At the PET-OMat-S (machine-learned potential) level, Ta3Mn2Ag [P4/mmm] shows a bulk modulus of 184 GPa.
At the DFT-LDA level, GeBi2Sb2S7 [P3m1] shows a heat of formation of -0.38 eV/atom.
At the DFT (r2SCAN) level, FePd4Ni4 [I4/mmm] (+1.5% biaxial strain in the (110) plane) shows a mean atomic volume of 13.0 Å^3/atom.
According to hybrid DFT (HSE06), Sr2In [P-62m] has a heat of formation of -0.34 eV/atom.
According to vdW-DF-cx, La4AgPdSn8 [Cm] has a N(E) within ~0.4 eV of EF of 0.410 states/eV per atom.
At the BEEF-vdW level, HoSH [P-6m2] shows a magnetization M of 1.30 μ_B/atom.
According to DFT (r2SCAN), Ti2Rh2ZnGa [C2/m] has a N(E) within ~0.2 eV of EF of 0.550 states/eV per atom.
According to DFT (r2SCAN), PbSn4Te5 [R-3m] (remark: doubtful) has a harmonic mean of the directional hole effective masses of 0.043 m_e.